First-principles data

[hybrid DFT (HSE06)] InTaO4 (space group Pnc2, orthorhombic), Ta_{In} (q = 0) center, 24-atom cell, from the pure elements (remark: doubtful: it includes the strain energy of another functional's geometry): defect formation energy = -0.5 eV
[DFT-PBEsol] SrMg4Ga2 (space group Cmmm, orthorhombic), B_{i} (q = 0) center, 42-atom cell: density of states within about 0.4 eV of the Fermi level = 0.404 states/eV per atom